Simulation summary

hexagonal Ni6MoSi6 [P6/mmm]
functional: DFT-PBE
lowest zone-center optical phonon frequency (negative if imaginary): -72.56 cm⁻¹

Ta6WC7 [C2/m]
functional: MACE-MPA-0 (machine-learned potential)
lowest zone-center optical phonon frequency (negative if imaginary): 42.18 cm⁻¹

tetragonal In2GaAlP4 [P-4m2]
functional: SevenNet-l3i5 (machine-learned potential)
lowest zone-center optical phonon frequency (negative if imaginary): 68.21 cm⁻¹

monoclinic BaSbCl [Cc], ε_[010] = +1.5%, uniaxial
functional: DFT-PBEsol
lowest zone-center optical phonon frequency (negative if imaginary): 29.72 cm⁻¹

tetragonal MgSnN2 [P-4m2]
functional: PET-OMat-S (machine-learned potential)
lowest zone-center optical phonon frequency (negative if imaginary): 192.2 cm⁻¹

tetragonal Pb2TiNbO6 [P4/mmm]
functional: SevenNet-0 (machine-learned potential)
lowest zone-center optical phonon frequency (negative if imaginary): -60.64 cm⁻¹

wurtzite GaAs [P63mc], -2.25% uniaxial strain along [11-20]
functional: DFT (LDA)
lowest zone-center optical phonon frequency (negative if imaginary): 52.78 cm⁻¹

TaTiRe2 [P2/m]
functional: PET-MAD-S 1.6 (machine-learned potential)
lowest zone-center optical phonon frequency (negative if imaginary): 117.1 cm⁻¹

tetragonal TaCuAl2 [I4/mmm]
functional: PET-OMat-S (machine-learned potential)
lowest zone-center optical phonon frequency (negative if imaginary): -71.00 cm⁻¹

hexagonal ZnSe, (0001) plane strained biaxially by -1%
functional: DFT-PBE
lowest zone-center optical phonon frequency (negative if imaginary): 53.08 cm⁻¹

orthorhombic ordered Ta0.5Nb0.5Sb [Imm2]
functional: DFT-PBE
lowest zone-center optical phonon frequency (negative if imaginary): 100.2 cm⁻¹

MnCo2 [P-3m1]
functional: PET-OMat-S (machine-learned potential)
lowest zone-center optical phonon frequency (negative if imaginary): 141.0 cm⁻¹